{"formula": "slab of AlN(0001) passivated with OH on ¾ of its uppermost Al atoms and H2O on the remaining ¼, at an added HF coverage of 8.0 per nm²", "case": "1.00 nm² cell", "xc": "r²SCAN+rVV10", "remark": "a rebuilt layer, which a real surface needn't reach; the polar slab has an unscreened field; the starting surface has a lower form", "VBM of the upper half of the slab vs. vacuum [eV]": -7.26, "LUMO energy of the top half of the slab with respect to the vacuum level [eV]": -1.79}
{"formula": "Si(111) surface, reconstructed (2×2) with adatoms and rest atoms and initially bare, after adsorbing 2.0 HCl per square nanometre", "case": "1.53 nm² cell", "xc": "r²SCAN+rVV10", "remark": "a rebuilt layer, which a real surface needn't reach; this method missed its lab check on level shifts", "VBM of the upper half of the slab vs. vacuum [eV]": -5.40, "LUMO energy of the top half of the slab with respect to the vacuum level [eV]": -4.19}
{"formula": "amorphous Si2N2O with NH2 (1.7 nm⁻²), OH (3.4 nm⁻²) and NH (3.4 nm⁻²), after adsorption of HCl at 5.1 nm⁻²", "case": "1.18 nm² cell", "xc": "HSE06//r²SCAN+rVV10", "remark": "a rebuilt layer, which a real surface needn't reach; one patch of a glass that a learned potential made; the starting surface has a lower form", "VBM of the upper half of the slab vs. vacuum [eV]": -7.42, "LUMO energy of the top half of the slab with respect to the vacuum level [eV]": -1.52}
{"formula": "HF/anatase-TiO2(001) (coverage 1.6 nm⁻², clean starting surface)", "case": "1.28 nm² cell", "xc": "r²SCAN+rVV10", "remark": "a rebuilt layer, which a real surface needn't reach; the starting surface has a lower form", "VBM of the upper half of the slab vs. vacuum [eV]": -7.86, "LUMO energy of the top half of the slab with respect to the vacuum level [eV]": -5.29}
{"formula": "hydroxyl-terminated MgO(111) slab (13.1 bridging OH/nm²) that has adsorbed 6.6 HCl/nm²", "case": "0.92 nm² cell", "xc": "r²SCAN+rVV10", "remark": "a rebuilt layer, which a real surface needn't reach", "VBM of the upper half of the slab vs. vacuum [eV]": -7.58}
{"formula": "Ge(100)-(2×1) passivated with one Cl per dimer atom, in which 6.3 Cl/nm² have been swapped for F", "case": "1.28 nm² cell", "xc": "HSE06//r²SCAN+rVV10", "remark": "r2SCAN+rVV10 missed its lab check on level shifts", "VBM of the upper half of the slab vs. vacuum [eV]": -7.54, "LUMO energy of the top half of the slab with respect to the vacuum level [eV]": -5.86}
{"formula": "SrO-terminated, hydroxylated and reconstructed tetragonal SrTiO3(001) surface with two-Sr-bridging OH and lattice OH, after exchanging 0.8 OH per nm² for Cl", "case": "1.21 nm² cell", "xc": "HSE06//r²SCAN+rVV10", "VBM of the upper half of the slab vs. vacuum [eV]": -6.38, "LUMO energy of the top half of the slab with respect to the vacuum level [eV]": -2.69}
{"formula": "initially clean bixbyite Y2O3(111) with 1.5 O atoms per nm² each replaced by 2 Br", "case": "1.94 nm² cell", "xc": "r²SCAN+rVV10", "VBM of the upper half of the slab vs. vacuum [eV]": -7.04, "LUMO energy of the top half of the slab with respect to the vacuum level [eV]": -2.47}
{"formula": "4H-SiC(000-1), with one H on each top C atom, after adsorbing 6.1 O per nm²", "case": "0.98 nm² cell", "xc": "r²SCAN+rVV10", "remark": "a rebuilt layer, which a real surface needn't reach; on the hexagonally stacked one of this polytype's two terraces; this coverage is unstable against its neighbours, or a lower structure was missed; this method missed its lab check on level shifts", "VBM of the upper half of the slab vs. vacuum [eV]": -3.69, "LUMO energy of the top half of the slab with respect to the vacuum level [eV]": -1.50}
{"formula": "originally bare Cu2O(111) in which 7.3 O per nm² were replaced by 2 Cl apiece", "case": "1.24 nm² cell", "xc": "r²SCAN+rVV10", "remark": "a rebuilt layer, which a real surface needn't reach", "VBM of the upper half of the slab vs. vacuum [eV]": -5.86, "LUMO energy of the top half of the slab with respect to the vacuum level [eV]": -5.59}
{"formula": "reconstructed α-cristobalite SiO2(101) with NH2, after adsorbing 4.9 HCl per nm²", "case": "1.63 nm² cell", "xc": "HSE06//r²SCAN+rVV10", "remark": "the surface is metastable, as it has a lower form", "VBM of the upper half of the slab vs. vacuum [eV]": -7.73, "LUMO energy of the top half of the slab with respect to the vacuum level [eV]": -1.89}